Calculated properties

formula & system & functional & remark & binding energy of occupied level 16, counted from the highest, with levels of like energy grouped [eV] & binding energy of occupied level 17, counted from the highest, with levels of like energy grouped [eV] & binding energy of occupied level 18, counted from the highest, with levels of like energy grouped [eV] & binding energy of occupied level 19, counted from the highest, with levels of like energy grouped [eV] & binding energy of occupied level 20, counted from the highest, with levels of like energy grouped [eV] \\
\hline
gaseous GeF4(SMe2) & name: (dimethyl sulfide)tetrafluorogermanium & G0W0@ωB97X-D3(BJ)//ωB97X-D3(BJ) & not checked against measurements & 21.2 & 24.1 & 26.5 & 36.1 & 37.0 \\